Computed values

r2SCAN run on CsLiTeBr4Cl2 [C2] finished: K0 = 12 GPa
MACE-MPA-0 (machine-learned potential) run on triclinic CdInLiSeTe2 [P1] finished: K0 = 28 GPa
SevenNet-l3i5 (machine-learned potential) run on orthorhombic CaCuLaNi [Amm2] finished: K0 = 48 GPa
PET-OMat-S (machine-learned potential) run on Ta3W3Si2Ge [P-62m] finished: K0 = 228 GPa
PET-OMAD-S (machine-learned potential) run on rhombohedral MoTa2V3 [R-3m] finished: K0 = 194 GPa
PET-OMat-S (machine-learned potential) run on monoclinic ordered Hf0.5Zr0.5TiTe3 [Pm] finished: K0 = 45 GPa
PBEsol run on Y3PdAg2 [P-3m1] finished: K0 = 83 GPa
MACE-MPA-0 (machine-learned potential) run on monoclinic CLa6O5 [C2/m] finished: K0 = 121 GPa
PBEsol run on monoclinic HfO6PbSr2 [P2_1/c] finished: K0 = 143 GPa
PBEsol run on tetragonal ordered Cd0.2Zn0.8Se0.8Te0.2 [I-4m2] finished: K0 = 59 GPa
PBEsol run on monoclinic Si4TiV [C2/m] finished: K0 = 151 GPa
SevenNet-l3i5 (machine-learned potential) run on orthorhombic CoCu2Zr [Fmmm] finished: K0 = 150 GPa